{"formula": "tetragonal SrC₂", "sg": "I4/mmm, no. 139", "experiment": "formation enthalpy = -84.5 kJ/mol, or -0.292 eV/atom (tetragonal, 298 K)", "xc": "AM05", "remark": "doubtful: it includes the strain energy of another functional's geometry", "formation energy [eV per atom]": 0.12}
{"formula": "Hf₂N₂Se", "sg": "Immm, no. 71", "xc": "HSE06", "volume per atom [Å³/atom]": 17.3}